{"compound": "RbGeVCl6 (11-20)", "space_group": "P312, trigonal", "system": "9.8 Å film", "method": "HLE16", "electron affinity (EA) [eV]": 7.50}
{"compound": "LaCu2InO4", "space_group": "P-3m1", "system": "(11-20) surface, 5.4 Å film", "method": "DFT (PBEsol)", "electron affinity (EA) [eV]": 3.60}
{"compound": "PbGeI4", "space_group": "C2/m, monoclinic", "system": "two-dimensional crystal, 1 layer", "method": "rVV10", "electron affinity (EA) [eV]": 4.07}
{"compound": "AuO (110)", "space_group": "P21/c, monoclinic", "system": "14.0 Å film", "method": "hybrid DFT (HSE06)", "electron affinity (EA) [eV]": 6.33}
{"compound": "LaCoN3", "space_group": "P-1", "system": "(100) surface, 4.0 Å film", "method": "hybrid DFT (HSE06)", "electron affinity (EA) [eV]": 2.21}
{"compound": "HfTiS2Se2", "space_group": "Pm", "system": "sheet, 2 layers", "method": "DFT (r2SCAN)", "electron affinity (EA) [eV]": 5.62}
{"compound": "Pb2SnS3 (100)", "space_group": "Imm2, orthorhombic", "system": "8.3 Å film", "method": "hybrid DFT (HSE06)", "electron affinity (EA) [eV]": 3.23}
{"compound": "ScInZnSe3 (110)", "space_group": "Cmcm, orthorhombic", "system": "11.2 Å film", "method": "DFT (PBEsol)", "electron affinity (EA) [eV]": 3.79}
{"compound": "tetragonal yttrium niobate (001)", "system": "5.4 Å film", "method": "r²SCAN+D3(BJ)", "electron affinity (EA) [eV]": 2.82}
{"compound": "Zr3S5Te", "system": "two-dimensional crystal", "method": "r²SCAN+D3(BJ)", "electron affinity (EA) [eV]": 5.10}
{"compound": "ordered Cd0.5Zn0.5S (100)", "space_group": "Pmn21, orthorhombic", "system": "7.9 Å film", "method": "DFT (PBEsol)", "electron affinity (EA) [eV]": 3.96}
{"compound": "YBiO3 (0001)", "space_group": "R-3, rhombohedral", "system": "19.7 Å film", "method": "DFT (PBEsol)", "electron affinity (EA) [eV]": 3.85}
{"compound": "lithium azide (LiN3)", "space_group": "C2/m", "system": "(010) surface, 11.5 Å film", "method": "hybrid DFT (HSE06)", "electron affinity (EA) [eV]": 1.49}
{"compound": "PbCd2Se3 (010)", "space_group": "C2/c, monoclinic", "system": "18.5 Å film", "method": "HSE12", "electron affinity (EA) [eV]": 3.82}
{"compound": "ordered Sn0.5Ge0.5S0.5Se0.5 (100)", "space_group": "Pmmn, orthorhombic", "system": "8.0 Å film", "method": "hybrid DFT (HSE06)", "electron affinity (EA) [eV]": 3.69}
{"compound": "RhTeBr", "space_group": "P21/m", "system": "sheet, 1 layer", "method": "rVV10", "electron affinity (EA) [eV]": 5.52}